{"formula": "Sn substituting for Ni at the Σ3 (111)[1-10] symmetric tilt grain boundary in NiAl with the CsCl structure", "case": "site of lowest segregation energy, one solute atom per 0.57 nm²", "xc": "DFT (r2SCAN)", "closest Sn-Ni separation at the solute atom [angstrom]": 2.35, "closest Sn-Al separation at the solute atom [angstrom]": 2.68, "net Bader charge of the Sn solute [e]": -1.07, "Voronoi cell volume of the Sn solute [Å3]": 14.8}